r2SCAN meta-GGA run on C (space group Fd-3m, No. 227), in tension along [211], other stresses relaxed finished: transverse strain perpendicular to the loading direction and to [01-1] at 15% tensile strain = -0.5 %
r2SCAN meta-GGA run on amorphous indium zinc oxide with an atomic In:Zn ratio of 1:2, In atom (neighbours O at 2.00, 2.03, 2.08 and 2.19 Å; nearest metal Zn at 2.82 Å; 2.39 Å from the defect) at an O vacancy (charge +2; the missing O was bonded to 4 In; nearest metals In at 2.4 Å, In at 2.4 Å, In at 2.5 Å, In at 2.7 Å and Zn at 3.0 Å) (remark: not checked against measurements; a learned potential made the glass; the structure isn't a minimum in HSE06; without the cell's charged background, about 0.2 eV higher per unit of positive charge; with the core hole its sign may differ) finished: In 1s BE shift (initial state only) vs. mean In BE of the defect-free film = 0.55 eV, change in the atom's initial-state In 1s binding energy on introducing the defect = 0.32 eV
r2SCAN meta-GGA run on amorphous indium gallium zinc oxide with an atomic ratio of In:Ga:Zn = 2:1:3, Ga atom (bonded to 5 O; 2.45 Å from the defect) at interstitial H (charge -1; as a hydroxyl; nearest metals Ga at 2.4 Å, Zn at 2.5 Å, Zn at 2.5 Å, In at 2.5 Å and Zn at 2.6 Å) (remark: not checked against measurements; a learned potential made the glass; it may ionize in a larger cell; metals trap two of the electrons, and in HSE06 such forms are almost never as stable as charge +1; includes a lasting rearrangement of the glass; without the cell's charged background, about 0.2 eV higher per unit of positive charge; with the core hole its sign may differ) finished: Ga 1s BE shift (initial state only) vs. mean Ga BE of the defect-free film = 0.13 eV, change in the atom's initial-state Ga 1s binding energy on introducing the defect = 0.22 eV
r²SCAN+rVV10 run on Pd on Rh(111) in pseudomorphic registry (remark: this method missed its lab check on wetting; the slab's magnetism may be an artefact; this method wrongly makes the bulk metal magnetic) finished: film growth energy per atom for ML 1 with unstrained bulk metal as the reference (negative sign = wetting) = -0.24 eV, energy per atom to add ML 2, referenced to strain-free bulk metal = 0.02 eV, energy per atom to add ML 3, referenced to strain-free bulk metal = 0.04 eV, change in surface free energy from the first ML at 0 K, with the metal chemical potential set to the bulk metal = -0.62 J m⁻²
scalar-relativistic PBE0 run on free pair of neutral oxygen and chlorine atoms, lowest electronic state found, head-on collision, by centre-of-mass energy (remark: not checked against measurements) finished: minimum interatomic separation R_min in a collision at 1000 eV = 0.3363 Å, minimum interatomic separation R_min in a collision at 3000 eV = 0.2048 Å
DD-r²SCAN run on Si, point defect Ta_i, net spin 1 μB at charge 0 and 0 μB at charge -1 finished: acceptor level (0/-) above Ev = 0.94 eV, acceptor level (0/-) below Ec = 0.21 eV; vs measured: Si (Fd-3m): defect level below the conduction band 0.22 eV (for Ta, acceptor, interstitial), defect level below the conduction band 0.22 eV (for Ta, acceptor, probably interstitial)
r²SCAN+rVV10 run on shorted FeCAP made of (111)-oriented Pca21 Hf0.5Zr0.5O2 and Ru(0001) electrodes, 6 cation planes thick, ordered alloy, hcp Ru strained to fit the film, abrupt single-domain model, polarization counted from cubic fluorite, with 1/2 F added for each outermost cation at its top interface (remark: not checked against measurements) finished: shift in the average of the top and bottom electron barriers on switching the polarization from down to up = 0.11 eV, Eup − E_down per unit area = -0.40 J m⁻², top-electrode voltage at which both polarization states are equally stable (to first order) = 0.54 V
r²SCAN on r²SCAN+rVV10 geometries run on bare (0001)-oriented ruthenium surface, C atom (in C14H17Ru; bonded to 3 H and C) of the adsorbed product of the step Ru(EtCp)2 → C14H17Ru* + H* (Ru(EtCp)2 dissociates at a C-H bond of an ethyl's CH3), coverage 0.99 per nm² (remark: the product may have lower forms) finished: ground-state q_Bader(C) = 0.03 e